Ti₂Si₃C₅ in Imm2, orthorhombic, neutral vacant C site (next to 4 Si), supercell size: 50 atoms, reference: pure elements
functional: r2SCAN+D3(BJ)-ATM
formation energy E_f: 2.91 eV